Simulation summary

* Pb5Se2Sn2Te5 (Cm): DFT-HSE06 (remark: doubtful: the cell may not be fully relaxed) computed maximum bandgap in the neighbourhood of the Fermi energy 0.753 eV, computed E_gap (HOMO-LUMO) 0.753 eV
* Mg3Cd3STe5 (P3m1), neutral Cd vacancy (next to 3 S and 1 Te), 48-atom cell: DFT-r2SCAN (remark: doubtful: the moment doesn't fit the electron count, so bands are partly filled on this k-mesh) computed maximum bandgap in the neighbourhood of the Fermi energy 1.688 eV, computed E_gap (HOMO-LUMO) 0.000 eV
* HfSe3TeZr (C2/m), neutral Zr_Hf defect, calculated in a cell of 36 atoms: HSE06+D3(BJ) computed maximum bandgap in the neighbourhood of the Fermi energy 0.379 eV, computed E_gap (HOMO-LUMO) 0.379 eV
* cinnabar CdTe (P3121), Sc substituting for Cd, 1 in 12: DFT (LDA) computed maximum bandgap in the neighbourhood of the Fermi energy 0.292 eV, computed E_gap (HOMO-LUMO) 0.000 eV; vs experiment: undoped CdTe (F-43m): band gap = 1.45 eV (298 K)
* zinc aluminum tin nitride Zn3Al2Sn3N8 (P-4), neutral V_Sn defect (site 2 of 2), calculated in a cell of 32 atoms: DFT-PBEsol (remark: doubtful: the moment doesn't fit the electron count, so bands are partly filled on this k-mesh) computed maximum bandgap in the neighbourhood of the Fermi energy 0.478 eV, computed E_gap (HOMO-LUMO) 0.000 eV
* PbFCl-type FSY, Te_S defect, substituted fraction x = 1/8: PBE0 computed maximum bandgap in the neighbourhood of the Fermi energy 2.630 eV, computed E_gap (HOMO-LUMO) 2.630 eV
* scheelite-type YVO4 (I41/a), La substituting for Y, 1 in 4: TASK computed maximum bandgap in the neighbourhood of the Fermi energy 3.535 eV, computed E_gap (HOMO-LUMO) 3.535 eV; vs experiment: undoped YVO4 (I41/amd): band gap = 3.8 eV
* Na2PbCdCl6 (R3): DFT-HSE06 computed maximum bandgap in the neighbourhood of the Fermi energy 4.490 eV, computed E_gap (HOMO-LUMO) 4.490 eV